clean TiO2-terminated (001) surface of tetragonal SrTiO3, etch step *TiF3 + HF(g) → *TiF3-F + H (on 1 O), where F is shared with Ti, Sr and Sr (HF splitting its H-F bond; once the site has reacted with 3 HF), 1.21 nm² cell by r2SCAN+rVV10 -> zero-point correction to the activation barrier (from an intermediate) -0.02 eV, difference in zero-point vibrational energy between the transition state and the separated reactants 0.09 eV, zero-point correction to the adsorption energy before reaction 0.07 eV
silicon (100)-(2×1) with a single bromine on each dimer atom, etch step (*Si)2(*SiBr)SiBr + Cl(g) → (*Si)2SiBrCl + *SiBr• (Cl• breaking the Si-Si dimer bond), 1.18 nm² cell by r2SCAN+rVV10 -> change in zero-point energy from the adsorbed state to the transition state -0.01 eV
bare Al(111), reaction Cl* + H* → HCl (ligand's removal by adsorbed hydrogen; following HCl → Cl* + H*), 1.10 nm² cell by r2SCAN+rVV10 -> zero-point vibrational energy correction to the barrier height -0.07 eV, difference in zero-point energy between the separated products and the reactant state (products minus reactant) 0.03 eV
Ge(110), with one H on each top Ge atom, etch step (*Ge)(*GeH)2Ge(OH) + H2O(g) + NH3(g) → (*Ge)(*GeH)Ge(OH)2 + *GeH2 + NH3(g) (H2O breaking the Ge-Ge chain bond, with NH3 as the proton's relay), 1.36 nm² cell by r2SCAN+rVV10 -> vibrational zero-point correction to ΔE‡ with respect to the pre-reaction adsorption complex -0.14 eV, transition-state ZPVE relative to that of the separated reactants 0.04 eV, zero-point energy correction to the co-adsorption energy of the two reactant molecules 0.18 eV, ZPVE term in ΔEr (sep. reactants → sep. products) 0.00 eV
amorphous Al2O3 with a surface F coverage of 7.2 nm⁻², etch step HCl(g) → Cl (on 1 Al) + H (on 1 O), with the surface's O-Al and O-Al parted (HCl splitting its H-Cl bond, starting over Al and O), 1.11 nm² cell by r2SCAN+rVV10 (remark: one patch of a glass that a learned potential made; the surface is metastable, as it has a lower form) -> vibrational zero-point correction to ΔE‡ with respect to the pre-reaction adsorption complex -0.06 eV, transition-state ZPVE relative to that of the separated reactants 0.00 eV, ZPE correction to the reactant adsorption energy 0.06 eV
bare Rh(111) surface, reaction BH3 → BH2* + H* (dissociative adsorption), 0.99 nm² cell by r2SCAN+rVV10 (remark: other bonds change too; r2SCAN+rVV10's magnetism here may be an artefact; the saddle covers only a later part of the step) -> ΔE_ZPE of the intrinsic activation barrier (adsorbed state → TS) -0.06 eV, change in the transition-state energy on including ZPE, versus separated reactants -0.05 eV
α-cristobalite SiO2(101) with 4.9 single silanols per nm², reaction O-W(NtBu)2(NMe2)* + H2S → O-W(NtBu)2(SH)* + HNMe2 (co-reactant's ligand exchange; following O-H* + W(NtBu)2(NMe2)2 → O-W(NtBu)2(NMe2)* + HNMe2; the grafted W is bonded to one O of the surface), 1.63 nm² cell by r2SCAN+rVV10 -> ΔZPE‡ relative to the adsorbed pre-reaction complex -0.08 eV, vibrational zero-point contribution to the saddle-point energy relative to the reactants at infinite separation -0.01 eV, zero-point energy correction to the adsorption energy before reaction 0.07 eV, reaction zero-point energy change ΔZPE (infinitely separated reactants to infinitely separated products) 0.13 eV
bare In0.5Ga0.5As(110), etch step *Ga + *AsH2 + HCl(g) → *Ga-Cl + AsH3(g) (HCl turning AsH2 into AsH3, with its Cl going to Ga; once the site has reacted with 2 HCl), 1.46 nm² cell by r2SCAN+rVV10 (remark: the alloy is an ordered stand-in) -> vibrational zero-point correction to ΔE‡ with respect to the pre-reaction adsorption complex -0.05 eV, transition-state ZPVE relative to that of the separated reactants -0.04 eV, ZPE correction to the reactant adsorption energy 0.01 eV, ZPVE term in ΔEr (sep. reactants → sep. products) 0.00 eV
zinc-blende ZnS(110), with one H2S for each top Zn, a third of them split into SH and H, reaction S-H* + AlMe3 → S-AlMe2* + CH4 (first ligand exchange), 1.22 nm² cell by r2SCAN+rVV10 (remark: the reference surface relaxed to a lower form) -> ΔE_ZPE of the intrinsic activation barrier (adsorbed state → TS) -0.06 eV, change in the transition-state energy on including ZPE, versus separated reactants -0.04 eV, zero-point energy correction to the adsorption energy before reaction 0.02 eV, change in the reaction energy on including ZPE, for separated reactants going to separated products 0.06 eV
(2×1) Si0.5Ge0.5(100) with one hydrogen atom chemisorbed on each atom of the surface dimers, etch step (*Ge)(*Si)Si(OH)2 + H2O(g) + H2O(g) → (*Ge)Si(OH)3 + *SiH + H2O(g) (H2O breaking the Si-Si back bond, with a second H2O as the proton's relay; once the site has reacted with 1 H2O), at the Si that starts bonded to O at 1.64, O at 1.65, Si at 2.36 and Ge at 2.41 Å, whose 2.36 Å bond breaks, 1.22 nm² cell by r2SCAN+rVV10 (remark: one random arrangement of the alloy; other bonds change too; the relay never takes the proton) -> vibrational zero-point correction to ΔE‡ with respect to the pre-reaction adsorption complex -0.04 eV, transition-state ZPVE relative to that of the separated reactants 0.16 eV
GaN(0001) with 0.75 ML Cl (relative to top-layer Ga), ligand transfer Cl* + Hacac → acac* + HCl, which hands acac to a top Ga atom (originally bonded to 3 N and 2 Cl), 1.05 nm² cell by r2SCAN+rVV10 (remark: other bonds change too; the polar slab has an unscreened field) -> change in zero-point energy from the adsorbed state to the transition state -0.09 eV, difference in zero-point vibrational energy between the transition state and the separated reactants -0.09 eV, zero-point correction to ΔEr, non-interacting reactants to non-interacting products -0.14 eV
AlN(10-10) with Al-OH and N-H surface groups, one on each top Al and N atom, reaction O-H* + Ti(NMe2)4 → O-Ti(NMe2)3* + HNMe2 (first ligand exchange), 0.93 nm² cell by r2SCAN+rVV10 -> ΔE_ZPE of the intrinsic activation barrier (adsorbed state → TS) -0.07 eV, change in the transition-state energy on including ZPE, versus separated reactants -0.05 eV, zero-point energy correction to the adsorption energy before reaction 0.02 eV
bare W(110), reaction F* + SiMe3* → SiMe3F (ligand's removal by a reducing agent's fragment; following SiMe3F → SiMe3* + F*; the grafted Si is bonded to three W of the surface), 1.13 nm² cell by r2SCAN+rVV10 -> zero-point vibrational energy correction to the barrier height -0.03 eV
MgF2(110), ligand transfer F* + Si(CH3)3(NMe2) → NMe2* + SiF(CH3)3, which hands NMe2 to a top Mg atom (originally bonded to 5 F), 1.58 nm² cell by r2SCAN+rVV10 -> change in zero-point energy from the adsorbed state to the transition state -0.02 eV, difference in zero-point vibrational energy between the transition state and the separated reactants -0.04 eV, zero-point correction to the adsorption energy before reaction -0.02 eV, zero-point correction to ΔEr, non-interacting reactants to non-interacting products -0.02 eV
hydroxylated wurtzite ZnO(10-10), with 3.0 terminal OH, 3.0 bridging OH and 3.0 H2O per nm², reaction O-H* + MgCp2 → O-Mg(C5H5)* + CpH (first ligand exchange), 1.34 nm² cell by r2SCAN+rVV10 (remark: other bonds change too) -> ΔE_ZPE of the intrinsic activation barrier (adsorbed state → TS) -0.11 eV, change in the transition-state energy on including ZPE, versus separated reactants -0.15 eV, zero-point energy correction to the adsorption energy before reaction -0.04 eV, change in the reaction energy on including ZPE, for separated reactants going to separated products -0.04 eV
otherwise clean GaSb(110) surface, reaction SH* → S* + H* (decomposition of an adsorbed fragment; the group's H moves to a surface Sb atom that is three or more bonds from its site, and its S atom bonds to a surface Sb atom that is bonded to its site) at two bonded surface atoms (Ga-SH and Sb-H), 1.58 nm² cell by r2SCAN+rVV10 -> zero-point vibrational energy correction to the barrier height -0.05 eV, ΔE_ZPE of the reaction -0.04 eV
monolayer MoS2, with one top S in 16 missing, reaction AlMe3 → AlMe2* + Me* (dissociative adsorption), 1.40 nm² cell by r2SCAN+rVV10 (remark: a structure isn't fully relaxed; its electronic state is in doubt) -> ΔE_ZPE of the intrinsic activation barrier (adsorbed state → TS) 0.02 eV, change in the transition-state energy on including ZPE, versus separated reactants 0.03 eV
unpassivated, adsorbate-free Ge(001) surface, 2×1, reaction SnH4(g) → SnH3* + H* (dissociative adsorption; SnH3 goes to the Ge atom and H to the Sn atom) at neighbouring atoms of two dimers in one row (bare Ge and bare Sn), 2.56 nm² cell by r2SCAN+rVV10 -> ΔE_ZPE of the intrinsic activation barrier (adsorbed state → TS) -0.04 eV, change in the transition-state energy on including ZPE, versus separated reactants -0.02 eV, zero-point energy correction to the adsorption energy before reaction 0.03 eV, ZPE correction to the reaction energy, separated reactants → product 0.01 eV
Si3N4 (amorphous, surface F: 4.3 nm⁻², surface NH: 4.3 nm⁻²), etch step H(g) → H (on the site's neighbour N), with none of the surface's bonds parted (the first reaction of H• near the Si-N back bond (to *NH) of (*N)2(*NH)SiF), near the site: one N that starts bonded to H at 1.01, Si at 1.69 and Si at 1.71 Å, 1.16 nm² cell by r2SCAN+rVV10 (remark: one patch of a glass that a learned potential made; one site of one small amorphous model; the surface is metastable, as it has a lower form) -> vibrational zero-point correction to ΔE‡ with respect to the pre-reaction adsorption complex 0.04 eV, transition-state ZPVE relative to that of the separated reactants 0.09 eV, ZPE correction to the reactant adsorption energy 0.04 eV
otherwise H-covered 2×1 surface of 3C-SiC(001), reaction SiCl4(g) → SiCl3* + Cl* (dissociative adsorption) at the two atoms of one dimer (bare Si and bare Si), 1.52 nm² cell by r2SCAN+rVV10 -> ΔE_ZPE of the intrinsic activation barrier (adsorbed state → TS) 0.00 eV, change in the transition-state energy on including ZPE, versus separated reactants 0.02 eV, zero-point energy correction to the adsorption energy before reaction 0.02 eV, ZPE correction to the reaction energy, separated reactants → product 0.06 eV
InF3(01-12), ligand transfer F* + Si(CH3)3(NMe2) → NMe2* + SiF(CH3)3, which hands NMe2 to a top In atom (originally bonded to 6 F), 1.17 nm² cell by r2SCAN+rVV10 -> change in zero-point energy from the adsorbed state to the transition state -0.02 eV, difference in zero-point vibrational energy between the transition state and the separated reactants -0.02 eV, zero-point correction to the adsorption energy before reaction 0 eV, zero-point correction to ΔEr, non-interacting reactants to non-interacting products 0.00 eV
fluorinated monoclinic ZrO2(-111), with 18.0 F per nm², ligand transfer F* + HCOOH → HCOO* + HF, which hands HCOO to a top Zr atom (originally bonded to 5 F and 3 O), 1.33 nm² cell by r2SCAN+rVV10 (remark: the starting site has a lower form; the surface is metastable, as it has a lower form) -> change in zero-point energy from the adsorbed state to the transition state -0.11 eV, difference in zero-point vibrational energy between the transition state and the separated reactants -0.04 eV, zero-point correction to the adsorption energy before reaction 0.07 eV
a-HfO2 with 6.7 F/nm², ligand transfer F* + GaCl3 → Cl* + GaFCl2, which hands Cl to a top Hf atom (originally bonded to 5 F and 1 O), 1.19 nm² cell by r2SCAN+rVV10 (remark: one patch of a glass that a learned potential made; the surface is metastable, as it has a lower form) -> change in zero-point energy from the adsorbed state to the transition state 0.00 eV, difference in zero-point vibrational energy between the transition state and the separated reactants 0.04 eV, zero-point correction to the adsorption energy before reaction 0.04 eV, zero-point correction to ΔEr, non-interacting reactants to non-interacting products 0.00 eV
otherwise clean GaP(110), reaction PH3(g) + Cl* → PH2* + HCl(g) (exchange with a surface group; the molecule's H atom bonds to the surface group's Cl atom, and the rest of the molecule stays on the surface) at a surface Ga atom, a neighbouring P bears H, 1.25 nm² cell by r2SCAN+rVV10 (remark: the saddle may be that of another motion) -> ΔZPE‡ relative to the adsorbed pre-reaction complex -0.06 eV, vibrational zero-point contribution to the saddle-point energy relative to the reactants at infinite separation 0.03 eV